Calculations on AsNi2Sb(11-20) surface (P-6m2, no. 187) (7.5 Å film) with PBEsol yield a surface energy per unit area of 1.11 J m-2.
With PET-MAD-S 1.6 (machine-learned potential), we obtain for Zn2Cd2Se2STe (Pmm2) a B0 of 52 GPa.
Calculations on O3Y2(0001) surface (R-3c, no. 167) (5.0 Å film) with PBE0@PBE yield a computed energy band gap of 4.18 eV. In the lab, bulk O3Y2 (Ia-3) shows a band gap of 5.6 eV (approximate value).
Calculations on the point defect V_Cu⁰ in Al5CuMoW (P4/mmm, no. 123) (32-atom cell) with PBE yield a mean outward relaxation of the nearest neighbours around the defect of -0.018 Å and a largest displacement of a host atom of 0.022 Å.